We ran r2SCAN+rVV10 on CuHgInTe3 (space group Cm) and found that its quadrupole coupling size (In) is 84.2 MHz and its highest NQR line (In) is 13.3 MHz. We ran r2SCAN shifted to the HSE06 gap on Y3AsO6 (space group Cmc21) and found that its refractive index at 589 nm (along a) is 2.02, its refractive index at 589 nm (along b) is 2.03 and its refractive index at 589 nm (along c) is 1.99. We ran r2SCAN+rVV10 on GeOSe (space group P21/c) and found that its hole mass (along c) is 2.4 m_e, its hole mass (along b) is 2.5 m_e and its hole mass (normal to the bc plane) is 27 m_e. We ran r2SCAN meta-GGA on Ba2CrO5 (space group I4mm) and found that its electron density of states mass is 2.8 m_e, its effective density of conduction states at 300 K is 1.2e+20 per cm³, its distance to the next conduction band is 0.85 eV, its hole mass is 6.3 m_e, its hole density of states mass is 6.0 m_e and its effective density of valence states at 300 K is 3.7e+20 per cm³. When CsCu2SnCl8 (space group P-1) is calculated with r2SCAN+rVV10, the nearest neighbours (Cu–Cl) is 2.22 Å, the nearest neighbours (Sn–Cl) is 2.37 Å and the nearest neighbours (Cs–Cl) is 3.43 Å. We ran r2SCAN meta-GGA on Cu2Au2Ge (space group C2/m) and found that its interband ε2 (0.5 eV) is 44, its interband ε2 (0.75 eV) is 34, its interband ε2 (1 eV) is 32, its interband ε2 (1.25 eV) is 34, its interband ε2 (1.5 eV) is 28 and its interband ε2 (2 eV) is 17. We ran r2SCAN meta-GGA on ScPdPtSn (space group F-43m) and found that its wavelength (dip in reflectance) is 460 nm and its reflectance (dip in reflectance) is 33 %. When Li6PuO6 (space group R-3m) is calculated with r2SCAN+U, the nearest neighbours (Li–O) is 1.94 Å and the nearest neighbours (Pu–O) is 2.08 Å. We ran r2SCAN meta-GGA on MgAg5Ga2 (space group I4/mmm) and found that its resistivity times mean free path along worst axis is 10.1 ×10⁻¹⁶ Ω m². We ran r2SCAN meta-GGA on Au3In (space group Pmmn) and found that its plasma frequency is 8.12 eV, its rms Fermi velocity is 12.7 ×10⁵ m/s, its resistivity times mean free path is 9.82 ×10⁻¹⁶ Ω m², its lowest plasma frequency is 7.61 eV, its highest plasma frequency is 8.86 eV and its resistivity times mean free path along best axis is 8.50 ×10⁻¹⁶ Ω m². We ran r2SCAN meta-GGA on Y2Co2Ni15 (space group R-3m) and found that its magnetisation is 0.56 T and its spin polarisation at Fermi level is -71 %. When BaMgIn11 (space group C2/m) is calculated with r2SCAN meta-GGA, the quadrupole coupling size (Mg) is 2.93 MHz and the highest NQR line (Mg) is 0.858 MHz. When Ti4RhGa3 (space group P4/mmm) is calculated with r2SCAN meta-GGA, the volume is 15.4 Å³/atom. We ran r2SCAN meta-GGA on Zn2Sb (space group C2/m) and found that its interband ε2 (0.5 eV) is 57, its interband ε2 (0.75 eV) is 49, its interband ε2 (1 eV) is 41, its interband ε2 (1.25 eV) is 41, its interband ε2 (1.5 eV) is 37 and its interband ε2 (2 eV) is 31. We ran r2SCAN meta-GGA on AgRhTeO6 (space group P-31c) and found that its mean Bader basin volume (Ag) is 15.8 Å³, its mean Bader basin volume (Rh) is 10.7 Å³, its mean Bader basin volume (Te) is 9.0 Å³ and its mean Bader basin volume (O) is 12.6 Å³. When ScGaAl2 (space group P4/mmm) is calculated with r2SCAN meta-GGA, the colour CIELAB (L*) is 84, the colour CIELAB (a*) is -3, the colour CIELAB (b*) is -2 and the colour CIELAB (C*) is 3. We ran r2SCAN+U+rVV10 on FeClF6 (space group P21) and found that its nearest neighbours (Cl–F) is 1.64 Å and its nearest neighbours (Fe–F) is 1.92 Å. When Na2NiMn2O6 (space group C2/m) is calculated with r2SCAN+U, the field gradient Vzz (Na) is -1.31 ×10²¹ V/m², the field gradient's asymmetry (Na) is 0.30, the quadrupole coupling size (Na) is 3.29 MHz, the highest NQR line (Na) is 1.67 MHz, the field gradient Vzz (Ni) is -2.29 ×10²¹ V/m² and the field gradient's asymmetry (Ni) is 0.30. When Li2TaO3 (space group Immm) is calculated with r2SCAN meta-GGA, the elastic constant (C44) is 123 GPa, the elastic constant (C55) is 81.6 GPa and the elastic constant (C66) is 111 GPa. When Ca4IrO6 (space group R-3c) is calculated with r2SCAN meta-GGA, the elastic constant (C11) is 157 GPa, the elastic constant (C12) is 104 GPa, the elastic constant (C13) is 79.2 GPa, the elastic constant (C33) is 267 GPa, the elastic constant (C44) is 65.1 GPa and the elastic constant (C14) is 3.6 GPa. When Ti2NiGa2 (space group P4/mbm) is calculated with r2SCAN meta-GGA, the volume is 14.9 Å³/atom. We ran r2SCAN meta-GGA on CsRbSb2O4 (space group C2) and found that its hole mass (along c) is 1.3 m_e, its hole mass (along b) is 16 m_e and its hole mass (normal to the bc plane) is 18 m_e. When AcCrGeO6 (space group P-31c) is calculated with r2SCAN+U, the sizes of spin moments (with spin-orbit coupling, Cr) is 1.03 μB and the net spin moment (with spin-orbit coupling) is 1.00 μB per formula unit. We ran r2SCAN meta-GGA on HfBe2 (space group P6/mmm) and found that its width of hyperbolic range is 0.00 eV and its mean interband ε2 from 800 to 2500 nm is 21. We ran r2SCAN meta-GGA on PdRhO4 (space group P21/c) and found that its elastic constant (C11) is 359 GPa, its elastic constant (C12) is 179 GPa, its elastic constant (C13) is 153 GPa, its elastic constant (C22) is 258 GPa, its elastic constant (C23) is 154 GPa and its elastic constant (C33) is 398 GPa. We ran r2SCAN+rVV10 on CsGeIBr2 (space group P4/mmm) and found that its calculated least direct gap is 0.39 eV and its calculated band gap with spin-orbit coupling is 0.31 eV. We ran r2SCAN meta-GGA on RbO3 (space group P21) and found that its nearest neighbours (O–O) is 1.34 Å and its nearest neighbours (Rb–O) is 2.94 Å. We ran r2SCAN+rVV10 on NaCeAgSe3 (space group P21/m) and found that its energy of formation is -1.30 eV/atom. When C15H10ClNO4S (space group P-1) is calculated with r2SCAN+rVV10, the energy above hull is 291 meV/atom, the cohesive energy is 5.19 eV/atom and the density is 1.67 g/cm³. When Pd2AgBi2 (space group Immm) is calculated with r2SCAN meta-GGA, the unscreened plasma energy of free electrons is 5.18 eV, the least unscreened plasma energy over polarisations is 4.33 eV, the lowest plasmon is 12.14 eV, the plasmonic quality −ε1/ε2 at 633 nm is 0.40, the sunlight absorbed by an opaque piece is 36 % and the daylight through a 10 nm film is 25 %. When Sc3Zr2In3 (space group Immm) is calculated with r2SCAN meta-GGA, the plasma frequency is 2.32 eV, the rms Fermi velocity is 2.67 ×10⁵ m/s, the resistivity times mean free path is 27.8 ×10⁻¹⁶ Ω m², the lowest plasma frequency is 1.65 eV, the highest plasma frequency is 2.81 eV and the resistivity times mean free path along best axis is 20.8 ×10⁻¹⁶ Ω m². We ran r2SCAN meta-GGA on HfTa5Mo4 (space group P4/mmm) and found that its colour CIELAB (L*) is 78, its colour CIELAB (a*) is 0.00, its colour CIELAB (b*) is 2 and its colour CIELAB (C*) is 2.